La3Pd3Zn8 (Immm, #71) | PBEsol | bulk modulus B 86 GPa
Zr6ON5 (P63/mcm, #193) | r2SCAN | bulk modulus B 240 GPa
L12 Zr3Al | r2SCAN+rVV10 | bulk modulus B 104 GPa
Ti2AuAl (I4/mmm, #139) | r2SCAN | bulk modulus B 137 GPa
BaGa2Se4 (Cccm, #66) | r2SCAN+rVV10 | bulk modulus B 32 GPa
CuIn3Sb2Te2 (P-4m2, #115) | PBEsol | bulk modulus B 46 GPa
La4Pd3Cu (Pmm2) | LDA | bulk modulus B 73 GPa
Sr2BiVO6 (Cmc21, #36) | r2SCAN | bulk modulus B 58 GPa
Ho2Hf2O7 (Fd-3m) | r2SCAN | bulk modulus B 187 GPa
Cu2CdSiSe4 (Pmn21, #31) | PBEsol | bulk modulus B 69 GPa
Zr5As2Te4 (R-3m, #166) | r2SCAN+D4 | bulk modulus B 54 GPa
CsHgBr2Cl (P4/mmm, #123) | r2SCAN+rVV10 | bulk modulus B 33 GPa
Zr2B (I4/mcm, #140) | r2SCAN | bulk modulus B 137 GPa
Cu2O(SO4) (C2/m, #12) | r2SCAN+U | bulk modulus B 82 GPa
KHg(OCN)3 (P21/c, #14) | r2SCAN+rVV10 | bulk modulus B 21 GPa
BaCoSiO4 (P63) | r2SCAN | bulk modulus B 77 GPa
Nb3N (Pnma, #62) | r2SCAN | bulk modulus B 207 GPa
VSi17N24 (Pm, #6) | r2SCAN | bulk modulus B 247 GPa
CdZn8Fe3(PO4)8 (P-1) | r2SCAN+U | bulk modulus B 117 GPa
CuSe6Cl2 (P-1) | r2SCAN | bulk modulus B 13 GPa
Ba15MnHf16O48 (I4mm) | PBEsol | bulk modulus B 161 GPa
VFe2Be (Fm-3m, #225) | r2SCAN | bulk modulus B 219 GPa
CaCoPt2Si2 (Cmmm) | r2SCAN | bulk modulus B 169 GPa
La4ReSi5O18 (P1, #1) | r2SCAN | bulk modulus B 71 GPa
Ge2V2O7 (C2/c, #15) | r2SCAN+U | bulk modulus B 100 GPa
Ti2InN (P63/mmc) | PBEsol | bulk modulus B 150 GPa
Bi15Sc16TaS48 (R3, #146) | r2SCAN | bulk modulus B 68 GPa
Sc3Si5 (P-62m, #189) | r2SCAN | bulk modulus B 102 GPa
Hf3TaRu4 (Im-3m, #229) | r2SCAN | bulk modulus B 225 GPa
Sc2TeS2 (Fddd, #70) | r2SCAN | bulk modulus B 57 GPa
Fe4CoSi (P4/mmm, #123) | r2SCAN | bulk modulus B 197 GPa
Ba3SrSb2O9 (P-1) | r2SCAN | bulk modulus B 94 GPa